- freestanding Hf0.5Zr0.5O2 membrane with (010) faces and 6 cation layers, derived from the antipolar orthorhombic Pbca polymorph, +3% equibiaxial strain, adsorbate-free, plane-by-plane Hf/Zr alternation, hkl relative to a 10.0 × 5.2 × 5.1 Å cell: one-shot HSE06 on r2SCAN+rVV10 orbitals and geometries (remark: not checked against measurements; it may have no barrier to the lower form; only metastable; the k-mesh can miss a band edge) electron affinity (from the bulk band edge, face with the higher vacuum level) 3.65 eV